Calculated properties

compound & space group & case & theory & remark & result \\
\hline
clean GaAs(110) & - & reaction As4(g) → As4* (adsorption of a growth species), 1.35 nm² cell & HSE06-D3(BJ)//r²SCAN+rVV10 & not checked against measurements & E$_{ad}$ (< 0 for a bound adsorbate) -1.15 eV \\
reaction of WH$_{2}$(O)Cl$_{2}$ with H$_{2}$ to form WH$_{3}$(O)Cl and HCl in the gas phase & - & - & ωB97M-V//ωB97X-D3(BJ) & this method missed its lab check on transition metals' reaction enthalpies & enthalpy change of the reaction at 298 K 85.2 kJ mol⁻¹; reaction free energy ΔG at 100 °C and 1 bar 75.4 kJ mol⁻¹; reaction free energy ΔG at 200 °C and 1 bar 73.0 kJ mol⁻¹; reaction free energy ΔG at 300 °C and 1 bar 70.8 kJ mol⁻¹; reaction free energy ΔG at 400 °C and 1 bar 68.7 kJ mol⁻¹ \\
wurtzite GaN & P63mc & Nb on Ga's site, charge 0, spin 1, about C3v symmetry, nucleus: Ga with 4 N at 1.94 to 1.97 Å, 3.09 Å from the atom with the most spin, mean of 3 alike & r²SCAN on HSE06 geometries & - & C$_{Q}$(⁶⁹Ga) -5.92 MHz; Voronoi spin population of the atom 0.015 electrons \\
5-atom niobium cluster supported on the bare (10$\bar{1}$0) surface of wurtzite ZnO & - & lowest-energy geometry found, no chemical reaction with the support & GGA-PBEsol & the same calculation in r2SCAN+rVV10 missed its lab check; a larger cell may hold a lower, longer shape; rests on an intact structure that is metastable against reacting with the surface & binding energy per atom relative to isolated adatoms (positive = bound) 1.86 eV; detachment energy of one atom to an isolated adatom 2.48 eV; excess energy per atom relative to the bulk metal 1.92 eV \\
reaction Al(C2H5)2(Cp)* → Al(C2H5)(Cp)* + C2H5* on Al/Cu-terminated η2-CuAl(001) (axes b < c < a) & - & - & r²SCAN+rVV10//rev-vdW-DF2 & the same calculation in rev-vdW-DF2 missed its lab check & apparent activation energy relative to the gas-phase reactant -1.49 eV \\
amorphous indium-zinc oxide (1:2 In:Zn) & - & Zn atom (bonded to 4 O; 2.99 Å from the defect) at an O vacancy holding two H (charge 0; as two H on metals; the missing O was bonded to 1 In and 3 Zn; nearest metals Zn at 1.8 Å, In at 1.8 Å, Zn at 2.2 Å, Zn at 2.7 Å and In at 3.2 Å) & LAK on r²SCAN geometries & such values missed their lab check; a learned potential made the glass & ⁶⁷Zn quadrupolar coupling constant C_Q -12.9 MHz \\
diamond cubic Si & Fd-3m & Au on Si's site next to interstitial Na, charge -1, spin 1/2, about C1 symmetry, nucleus: Na with 9 Si at 2.52 to 2.78 Å and 1 Au at 2.57 Å, part of the defect, 2.77 Å from the atom with the most spin & HSE & the isotropic part lacks core polarization & principal ²³Na hyperfine coupling constant (smallest in magnitude) 0.06 MHz; principal ²³Na hyperfine coupling constant (intermediate in magnitude) -4.25 MHz; principal ²³Na hyperfine coupling constant (largest in magnitude) -4.80 MHz \\
hydroxylated monoclinic ZrO$_{2}$($\bar{1}$11) surface (4.5 bridging OH/nm²) & - & surface O atom (bonded to H and Zr; accepting an H bond from N; 0.4 Å above the adsorbate-free surface's top heavy atom) beside intact adsorbed (3-aminopropyl)triethoxysilane, adsorbed at a surface density of 0.75 × 10¹⁴ per cm² & PBEsol ΔSCF on r²SCAN+rVV10 geometries & its lab check passed, but had no case like this; a bond of the surface opens & O 1s core-level binding energy (CLBE, from the surface's pre-adsorption vacuum level, aligned to one measured peak) 535.52 eV; O 1s chemical shift referenced to the substrate's own O 1s line 0.70 eV \\
added molybdenum atom in amorphous SiOₓ at x = 1.75 & - & energetically preferred site of each cell, arithmetic mean over cells & r²SCAN & not checked against measurements; the glass is a bond-switching model & charge-state transition level (2+/1+) referenced to the VBM 0.71 eV; charge-state transition level (1+/0) referenced to the VBM 2.14 eV \\
amorphous indium-zinc oxide (1:5 In:Zn) & - & O atom (of a hydroxyl; neighbours Zn at 2.03 Å (which has 4 O), In at 2.24 Å (6 O), In at 2.26 Å (5 O); H at 1.011 Å; 1.01 Å from the defect) at interstitial H (charge +1; as a hydroxyl; nearest metals Zn at 2.3 Å, Zn at 2.4 Å, In at 2.5 Å, In at 2.7 Å and Zn at 2.9 Å) & r²SCAN & such values missed their lab check; a learned potential made the glass & ¹⁷O quadrupole coupling constant (C_Q) -3.63 MHz; η (EFG) 0.25 \\
θ-Al2O3 & C2/m & Hf on Al's site next to Hf on Al's site, in its lowest form at each charge & HSE & not checked against measurements & relaxation volume of the defect with charge 0 21.1 Å^3; strain derivative of the formation energy in charge state 0 under tensile biaxial strain in the (001) plane -437 meV/%; formation energy change per unit tensile strain under [100] uniaxial stress, defect charge 0 -51 meV/% \\
amorphous mixed oxide of indium, gallium and zinc in the atomic proportions 2:3:1 & - & O atom (bonded to 2 In and 1 Ga; 2.92 Å from the defect) at an O vacancy (charge 0; the missing O was bonded to 1 In and 2 Ga; nearest metals In at 1.6 Å, Ga at 1.8 Å, Ga at 2.1 Å, In at 2.9 Å and In at 3.6 Å) & HSE06 on r²SCAN geometries & such values missed their lab check; a learned potential made the glass & ¹⁷O quadrupole coupling constant (C_Q) -4.79 MHz \\
reduced-density amorphous InGaZnO$_{4}$ (ρ = 4.75 g cm⁻³) & - & O atom (neighbours Zn at 1.89 Å (which has 3 O), Zn at 1.96 Å (4 O), Zn at 2.00 Å (4 O), Zn at 2.04 Å (4 O); 2.74 Å from the defect) at an O vacancy (charge +2; the missing O was bonded to 1 In and 3 Zn; nearest metals Zn at 2.0 Å, Zn at 2.5 Å, In at 2.5 Å, Zn at 2.9 Å and Zn at 3.2 Å), 1 eV line broadening, absolute energy scale set by the measured peak of ZnO & r²SCAN with a full core hole & not checked against measurements; a learned potential made the glass & O K-edge XANES peak height (absolute cross section, peak 1 of 3) 0.97 Mb; O K-edge XAS peak cross-section (peak 2 of 3) 0.96 Mb; photoabsorption cross-section σ at the 3rd of 3 O K-edge peaks 0.40 Mb \\
amorphous mixed oxide of indium, gallium and zinc in the atomic proportions 5:1:6 & - & O atom (bonded to 3 In; 2.71 Å from the defect) at an O vacancy holding one H (charge +1; as H on metal; the missing O was bonded to 3 In; nearest metals In at 2.1 Å, In at 2.3 Å, In at 2.5 Å, Zn at 3.4 Å and In at 3.5 Å) & HSE06 on r²SCAN geometries & such values missed their lab check; a learned potential made the glass & ¹⁷O quadrupole coupling constant (C_Q) 3.18 MHz \\
transition state of the gas-phase ligand exchange Rh(EtCp)(CO)2 + AlCl3 → RhCl(CO)2 + Al(EtCp)Cl2 & - & S = 0 pathway, step 1 of 2 & ωB97X-D3(BJ) & - & imaginary frequency magnitude 103 1/cm; Hirshfeld partial charge summed over the first reactant's atoms 0.37 e \\
SiH$_{2}$Cl$_{2}$ on AlN(0001) with the top Al atoms 75% OH- and 25% H$_{2}$O-covered & - & coverage 1.00 per nm², reacted: split into SiH2Cl (on O) and Cl (unbound), 1 Si-Cl bond opened & r²SCAN+rVV10 & not checked against measurements; the slab has an unscreened polarization field; the surface is metastable, as it has a lower form; other products may be lower & reaction energy for chemisorption from the gas, with reaction at the surface (negative = exothermic) -1.34 eV \\
polar Pca2₁ phase of HfO$_{2}$ with 3.12 cat.% Ca and 3.12 cat.% W & - & stress-free, single Hf$_{30}$CaWO$_{64}$ special quasirandom structure, collective polarization reversal through the nonpolar tetragonal intermediate & HSE06 on r²SCAN+rVV10 geometries & - & theoretical band gap (at the transition state) 4.24 eV \\
4H-SiC(000-1), with one H on each top C atom, after replacing 12.2 H per nm² by F & - & removal of one surface atom as SiF4(g), 0.98 nm² cell & r²SCAN+rVV10 & not checked against measurements; a rebuilt layer, which a real surface needn't reach; an upper bound; its electronic state is in doubt; on the hexagonally stacked one of this polytype's two terraces & removal energy at the easiest site found, with any ligands taken from the surface 8.72 eV \\
gas-phase ion-pair formation e⁻ + Te(NEt2)(OH) → Te(NEt2)⁺ + OH⁻ + e⁻ & - & - & r²SCAN-D4//ωB97X-D3(BJ) & not checked against measurements; a ground state's spin is unsure & thermochemical threshold at 0 K 8.19 eV \\
anatase TiO$_{2}$(101) fluorinated to 5.2 terminal and 5.2 bridging F per nm² & - & Cl atom (bonded to Hf; one of 4 alike) of intact adsorbed HfCl4, adsorbed at a surface density of 0.86 × 10¹⁴ per cm² & PBEsol ΔSCF on r²SCAN+rVV10 geometries & not checked against measurements & E$_{B}$(Cl 2p3/2) − E$_{B}$(Cl 2p3/2, Cl bonded to Hf in HfCl$_{4}$ gas) -1.73 eV \\
amorphous indium-gallium oxide (1:5 In:Ga) & - & O atom (bonded to 1 In and 2 Ga; 2.61 Å from the defect) at an O vacancy (charge +2; the missing O was bonded to 3 Ga; nearest metals Ga at 2.2 Å, Ga at 2.3 Å, Ga at 2.3 Å, Ga at 3.4 Å and In at 3.4 Å) & r²SCAN & such values missed their lab check; a learned potential made the glass & ¹⁷O quadrupole coupling constant (C_Q) 4.65 MHz; η (EFG) 0.31 \\
amorphous Al$_{2}$O$_{3}$ on an amorphous In$_{3}$GaZn$_{2}$O$_{8}$ substrate & - & Zn atom (bonded to 4 O at 1.91 to 2.00 Å; 2.4 Å from the defect's centre; 6.6 Å into the amorphous In3GaZn2O8 from the interface) at interstitial H (charge +1; 6.8 Å into the amorphous In3GaZn2O8 from the interface) in a stack & PBEsol ΔSCF on HSE06 geometries & atoms' shifts narrowly missed their lab check; one small model of the interface & E$_{B}$(Zn 2p, with defect) − E$_{B}$(Zn 2p, same atom without defect) 0.71 eV; initial-state component of the Zn 2p CLS vs. the same atom in the defect-free cell 0.67 eV; final-state (screening) contribution to the Zn 2p binding energy shift relative to the same atom in the defect-free structure 0.04 eV \\
protonolysis reaction PtF$_{6}$ + CH$_{3}$C(O)OH → Pt(CH$_{3}$C(O)O)F$_{5}$ + HF in the gas phase & - & - & r²SCAN-D4//ωB97X-D3(BJ) & the same calculation in ωB97M-V missed its lab check on activation energies; strong spin-orbit coupling is left out & activation enthalpy at 298 K relative to the separated reactants on the triplet surface 41.8 kJ mol⁻¹ \\
amorphous form of Ga$_{2}$O$_{3}$ & - & Ga atom (bonded to 4 O at 1.84 to 1.86 Å) (the lower in coupling of 2 such), no defects, quench #7 & HSE06 on r²SCAN geometries & such values missed their lab check; a learned potential made the glass & ⁷¹Ga quadrupole coupling constant (C_Q) 11.1 MHz \\